Crystal	Space group	System	Functional	Calculated band gap [eV]
Ga2SSe2	Imm2	-1% biaxial strain in the (001) plane	DFT-HSE06	2.46